First-principles data

Calculations on AgHg<sub>2</sub>InS<sub>4</sub> (space group Cm, #8) with PBEsol with ACBN0's U's yield an average ACBN0 Hubbard U on the p orbitals of the most electronegative anion of 2.4 eV.

With PBEsol with ACBN0's U's, we obtain for matlockite-type BiOI an average ACBN0 Hubbard U on the p orbitals of the most electronegative anion of 4.1 eV.